[RPBE] F interstitial at the Σ3 (112)[1-10] symmetric tilt grain boundary in CsCl-type RuAl, one solute per 0.87 nm² of boundary area (remark: not checked against measurements): most negative segregation energy from an interstitial site in bulk RuAl (negative if segregation is favoured) = -1.28 eV